Calculated properties

formula	space group	system	theory	remark	migration barrier for 3D diffusion without ZPE correction [eV]	energy barrier to diffusion in 3D with zero-point vibrational energy from r2SCAN [eV]
WSi2 (tungsten disilicide)	I4/mmm	B interstitial migration	r2SCAN+rVV10 on rescaled r2SCAN geometries	not checked against measurements	2.46	2.44
Hf	P63/mmc	O migration by the interstitial mechanism	RPBE on rescaled r2SCAN geometries	the same calculation in r2SCAN missed its lab check on diffusivities	1.87	1.87
TiSi2	Fddd	Br migration by the interstitial mechanism, at rest Br takes a site of Si and pushes that atom out	RPBE on rescaled r2SCAN geometries	not checked against measurements; the small cell strains the saddle, raising its energy	2.12	2.11
RhSi	Pnma	B migration by the interstitial mechanism	RPBE on rescaled r2SCAN geometries	not checked against measurements	1.46	1.43
ZrC (zirconium carbide)	Fm-3m	H interstitial migration	PBEsol on rescaled r2SCAN geometries	not checked against measurements	0.51	0.35
CuAl2 (copper dialuminide)	I4/mcm	F interstitial migration	r2SCAN+rVV10 on rescaled r2SCAN geometries	not checked against measurements	1.41	1.39